Simulation summary

SiO2/Si(110) interface, added Cl atom (bonded to 1 Si at 2.01 Å; 4.9 Å into the amorphous SiO2 from the interface) at a Si dangling bond (backed by three O) with added Cl (charge 0; 4.6 Å into the amorphous SiO2 from the interface) in a stack / HSE06 hybrid DFT (remark: one small model of the interface) / intrinsic-atomic-orbital (IAO) charge of Cl (ground state) -0.27 e